Sn7Co2Th3 (space group Cmmm, orthorhombic) by r2SCAN meta-GGA → density ρ 9.58 g/cm3, energy above the convex hull of competing phases 23 meV/atom, E_coh 4.59 eV/atom, total density of states (TDOS) at E_F 0.33 per eV per atom
Li5Cu2Ni3O10 (space group P-1) by r2SCAN meta-GGA → shear modulus of elasticity 86 GPa, Young's modulus (Y) 214 GPa
Si2BP (space group I-42d, tetragonal), temperature: 900, bands: hse06, carriers: electrons, doping: 19 by AMSET without the carriers' screening of phonons (r2SCAN's bands fitted to HSE06's, with spin-orbit coupling) → electron mobility at 900 K (AMSET) 141 cm²/Vs, electron drift mobility along the second-best axis at T = 900 K from AMSET 186 cm²/Vs, ratio of POP to total scattering rate for electrons in the pristine crystal at T = 900 K 75 %, Fröhlich scattering rate for electrons in the pristine material at 900 K 24.9 per ps, AMSET-calculated mobility at 900 K for an electron concentration of 10¹⁹ cm⁻³ 85 cm²/Vs, n-type electrical conductivity from AMSET at a carrier density of 10¹⁹ cm⁻³ and T = 900 K 137 S/cm
BiBa2H (space group P4/nmm, tetragonal) by r2SCAN meta-GGA → volume 33.4 Å³/atom
RuRe3Y2 (space group P63/mmc, hexagonal) by anisotropic Eliashberg theory in PBEsol → anisotropic Eliashberg T_c 8.3 K
Co2GeAs (space group P21/c), (011) surface, no spin by GGA-PBEsol → WF 4.94 eV
SnSr4N4 (space group P-1, triclinic) by HSEsol → heat of formation -0.61 eV/atom
MgTeO4 (space group P21/c) by HSE06 hybrid DFT → computed smallest direct gap 3.44 eV, computed E_g^SOC 3.45 eV, density ρ 5.38 g/cm3, energy above the convex hull of competing phases -51 meV/atom
Dy2TeS2 (space group Immm, orthorhombic) by HSE06 hybrid DFT (remark: 4f moments left out) → net magnetic moment μ 0.00 μB per atom
V3KO7 (space group C2/m, monoclinic) by r2SCAN meta-GGA → phonon MFP at 50% of cumulative κ_L at room temperature from the Boltzmann transport equation with r2SCAN 14.4 nm, relative weight of four-phonon processes in the scattering of heat-conducting phonons at room temperature (r2SCAN Boltzmann transport) 8.0 %
Cd4Te3S (space group P-4m2, tetragonal) by r2SCAN+rVV10 → heat of formation -0.56 eV/atom
ZnHf4N3 (space group P63/mmc) by r2SCAN meta-GGA → volume 13.5 Å³/atom
Ni3Sn (space group Pmmn), (001) surface, no spin by r2SCAN meta-GGA → surface energy per unit area 1.44 J/m2
La2SrTe4(110) surface (space group I-42d, tetragonal) by r2SCAN+rVV10 → surface energy per unit area 0.70 J/m2
ZrY8N6(0001) surface (space group R-3, rhombohedral) by r2SCAN meta-GGA → surface energy per unit area 1.19 J/m2
PdIr2F9 (space group P-1), temperature: 300 by Boltzmann equation in PET-OMat, on a structure that the potential relaxed and DFT didn't (remark: without scattering by electrons or spins) → average lattice thermal conductivity at room temperature from the Boltzmann transport equation with a machine-learned potential 6.10 W m⁻¹ K⁻¹, highest principal lattice thermal conductivity at room temperature from the Peierls–Boltzmann equation with a machine-learned force field 7.40 W m⁻¹ K⁻¹, Boltzmann-transport lattice thermal conductivity κ_l along the poorest-conducting direction at room temperature from a machine-learned force field 5.14 W m⁻¹ K⁻¹, max-to-min anisotropy ratio of the phonon thermal conductivity at room temperature from BTE calculations with a machine-learned force field 1.44, directionally averaged lattice thermal conductivity κ_L of the isotopically pure crystal at room temperature from the phonon BTE with an ML potential 6.11 W m⁻¹ K⁻¹, MLIP lattice thermal conductivity in the a direction at room temperature from the phonon BTE 5.63 W m⁻¹ K⁻¹